Computed values

[GGA-PBEsol] HgZnMg4As4 (P3m1), -4.5% [0001] uniaxial strain: absorption edge at α = 10 μm⁻¹ = 1.327 eV, spectral reflectance at 589 nm = 44.47 %, refractive index at 589 nm = 4.573, absorption index k at 589 nm = 1.373, refractive index at 193 nm = 0.876, absorption index k at 193 nm = 2.445
[r²SCAN] Al4GaInAs4P2 (Cm): absorption edge at α = 10 μm⁻¹ = 2.920 eV, spectral reflectance at 589 nm = 29.59 %, refractive index at 589 nm = 3.383, absorption index k at 589 nm = 0.085, refractive index at 193 nm = 1.397, absorption index k at 193 nm = 2.782
[v2-sregTM] Bi2CuAuO2S2 (P-4m2): absorption edge at α = 10 μm⁻¹ = 1.520 eV, spectral reflectance at 589 nm = 35.74 %, refractive index at 589 nm = 3.616, absorption index k at 589 nm = 1.096, refractive index at 193 nm = 2.073, absorption index k at 193 nm = 2.414
[GGA-PBEsol] KAgPtF6 (P312), -1% biaxial strain in the (0001) plane: absorption edge at α = 10 μm⁻¹ = 2.071 eV, spectral reflectance at 589 nm = 14.33 %, refractive index at 589 nm = 2.000, absorption index k at 589 nm = 0.581, refractive index at 193 nm = 2.233, absorption index k at 193 nm = 0.068
[B1WC] GaAgSeSO8 (Cm): absorption edge at α = 10 μm⁻¹ = 6.139 eV, spectral reflectance at 589 nm = 7.420 %, refractive index at 589 nm = 1.749, absorption index k at 589 nm = 0.000, refractive index at 193 nm = 2.043, absorption index k at 193 nm = 0.218
[HSE] Sn2BiScSr2O9 (Cmmm): absorption edge at α = 10 μm⁻¹ = 4.204 eV, spectral reflectance at 589 nm = 13.75 %, refractive index at 589 nm = 2.179, absorption index k at 589 nm = 0.000, refractive index at 193 nm = 1.832, absorption index k at 193 nm = 1.105
[r²SCAN] CsK2TlCl4 (P2/m): absorption edge at α = 10 μm⁻¹ = 4.907 eV, spectral reflectance at 589 nm = 7.274 %, refractive index at 589 nm = 1.739, absorption index k at 589 nm = 0.000, refractive index at 193 nm = 1.519, absorption index k at 193 nm = 0.864
[HSE06+D3] GeCl3 (R-3), under an applied pressure of 1 GPa: absorption edge at α = 10 μm⁻¹ = 5.003 eV, spectral reflectance at 589 nm = 7.784 %, refractive index at 589 nm = 1.774, absorption index k at 589 nm = 0.000, refractive index at 193 nm = 2.267, absorption index k at 193 nm = 0.133
[GGA-PBEsol] Al4As3Sb (P-4m2): absorption edge at α = 10 μm⁻¹ = 2.376 eV, spectral reflectance at 589 nm = 35.95 %, refractive index at 589 nm = 3.977, absorption index k at 589 nm = 0.258, refractive index at 193 nm = 1.022, absorption index k at 193 nm = 2.472
[HSEsol] Mg2BeSeTe2 (Imm2), biaxial ε∥ = +1.2%, (010) plane: absorption edge at α = 10 μm⁻¹ = 4.195 eV, spectral reflectance at 589 nm = 17.93 %, refractive index at 589 nm = 2.469, absorption index k at 589 nm = 0.000, refractive index at 193 nm = 2.170, absorption index k at 193 nm = 2.420
[PBE0-1/3] AgAuCl4 (C2/m): absorption edge at α = 10 μm⁻¹ = 3.302 eV, spectral reflectance at 589 nm = 12.91 %, refractive index at 589 nm = 2.122, absorption index k at 589 nm = 0.000, refractive index at 193 nm = 1.828, absorption index k at 193 nm = 0.893
[r²SCAN] Sr2CaAsPO8 (R3m): absorption edge at α = 10 μm⁻¹ = 6.488 eV, spectral reflectance at 589 nm = 8.062 %, refractive index at 589 nm = 1.793, absorption index k at 589 nm = 0.000, refractive index at 193 nm = 2.253, absorption index k at 193 nm = 0.138